With r2SCAN+rVV10, we obtain for Re2S2SeTe (space group Pm) an average first-shell bond length around the Re site of 2.474 Å.